Calculated properties

DFT (r2SCAN) predicts that the (110) Hf₂RuZn surface (space group P4/mmm, No. 123) (9.1 Å thick layer) (remark: doubtful) has an electronic density of states near the Fermi level (within about 0.2 eV) of 0.557 states/eV per atom.